Computed values

bare amorphous InGaZnO4, surface Zn atom (bonded to 3 O, and to N of the adsorbate; 1.6 Å below the adsorbate-free surface's top heavy atom) beside reacted ZrCp(NMe2)3 (split into C9H17N2Zr (on O and Zn) and C2H6N (on Ga)), coverage 0.86 per nm² | PBEsol ΔSCF on r²SCAN+rVV10 geometries (remark: its lab check passed, but had no case like this; one small patch, and a learned potential made the glass; its calibration, in a metal, may not carry over; other products may be lower) | Zn 2p3/2 XPS peak position on a binding-energy scale zeroed at the adsorbate-free surface's vacuum level and calibrated with one measured line 1026.94 eV